When TcW4TaS12 (space group Pmmn) is calculated with r2SCAN with independent particles and HSE06's gap, the polarization-dependent absorption edge shift is 0.40 eV, the independent-particle electronic dielectric constant is 11.89, the maximum theoretical power conversion efficiency (PCE) of a solar absorber layer 500 nm thick is 18.3 % and the absorption coefficient at 589 nm is 5.09 per μm.